Simulation summary

- ZnIn2GeN4 (space group I-42m, tetragonal): SOGGA mean atomic volume 13.2 Å³/atom
- La4S2TeSeH4 (space group C2/m, monoclinic), (001) in-plane biaxial strain of +2.4%: r2SCAN+D3(BJ)-ATM (remark: without LO-TO splitting) maximum zone-center phonon frequency (no LO-TO splitting) 1074 1/cm
- Ti2Cd (space group I4/mmm), on the lattice of Ti2Ir: HISS+SOC theoretical E_gap 0.00 eV
- Ta7Mo (space group Cmmm): optPBE-vdW mean atomic volume 18.0 Å³/atom
- IrCo4 (space group I4/m, tetragonal): PET-OMat-S (machine-learned potential) bulk modulus B0 136 GPa
- MoPt3 (space group P6_3/mmc, hexagonal): optB86b-vdW (remark: doubtful: it includes the strain energy of another functional's geometry) E_form -0.25 eV atom⁻¹
- Ti4InAl (space group P-6m2, hexagonal): r2SCAN E_form -0.26 eV atom⁻¹
- MoCo (space group P4/mmm, tetragonal), (001) in-plane biaxial strain of +2%: PBEsol mean atomic volume 12.8 Å³/atom
- Mg2HgZn3Te6 (space group P3m1): r2SCAN theoretical density 5.340 g/cm3, avg. NN distance rNN 2.697 Å, lattice constant a 4.449 Å, cell length c 21.96 Å, ⟨dNN⟩ (Mg site, 4-fold coordination) 2.771 Å
- LaPdAl (space group P-6m2): PBEsol bulk modulus B0 76 GPa
- VW (space group Cmmm), on the lattice of TaW: PBEsol electron-phonon resistivity at 300 K 15.5 uOhm cm
- ZnBr3 (space group C2, monoclinic): PBEsol transverse elastic wave velocity in the polycrystal 1.014 km s⁻¹, Debye temperature from elastic wave velocities 104.2 K